Computed values

According to DFT (r2SCAN), ordered Mg0.4Cd0.2Zn0.4Se (No. 160) has a lowest optical phonon at the zone centre (negative if imaginary) of 31.51 cm⁻¹, a mean electronic relative permittivity of 5.493 and a long-wavelength refractive index (mean over directions) of 2.344.
At the DFT (PBEsol) level, Sr2LaNbO6 (strontium lanthanum niobium oxide) (No. 148) (with the lattice vectors of Ba2LaNbO6) shows a lowest optical phonon at the zone centre (negative if imaginary) of 79.18 cm⁻¹, a mean electronic relative permittivity of 4.655, a long-wavelength refractive index (mean over directions) of 2.158 and a birefringence (extraordinary less ordinary index) of 0.006.